First-principles data

According to EAM (force field), Co4Pd3Cu in #71 has a bulk modulus K of 170 GPa.

According to rev-vdW-DF2, ZrTeS4 in #10 has a bulk modulus K of 34 GPa.

According to r2SCAN, Ni4SnSb in #99 has a bulk modulus K of 147 GPa.

At the r2SCAN+D3(BJ) level, C2N2O3 in Pnma shows a bulk modulus K of 10 GPa.

At the PET-MAD-S 1.6 (machine-learned potential) level, Pb7S5Se2 in #12 shows a bulk modulus K of 54 GPa.

At the PET-OMat-S (machine-learned potential) level, Sc4RhCo2Cd in #166 shows a bulk modulus K of 100 GPa.

According to MACE-MPA-0 (machine-learned potential), W2Nb2CN in P3m1 has a bulk modulus K of 283 GPa.

At the PBEsol level, Hf3VN in #221 shows a bulk modulus K of 177 GPa.

At the LDA level, VMnIrAu in #47 (remark: doubtful) shows a bulk modulus K of 240 GPa.

According to PBEsol, Ba3OS2 in #164 (ordered, space group P3m1, 17% unlike pairs) has a bulk modulus K of 53 GPa.

According to PET-OMat-S (machine-learned potential), TiTaIrRu5 in #25 (using the TiTaIrCo5 cell parameters) has a bulk modulus K of 555 GPa.

At the PBEsol level, Cr5Fe3 in #65 shows a bulk modulus K of 255 GPa.

According to MACE-MPA-0 (machine-learned potential), Ru3Mo3Ni2 in #99 (using the W3Mo3Ni2 cell parameters) has a bulk modulus K of 194 GPa.

According to r2SCAN, In2Al4As3Bi3 in #156 has a bulk modulus K of 52 GPa.

According to PBEsol, Sr2YScCu4Zn4 in #12 has a bulk modulus K of 58 GPa.

According to PBEsol, LiPtPd2 in P4/mmm (on the lattice of MgPtPd2) has a bulk modulus K of 114 GPa.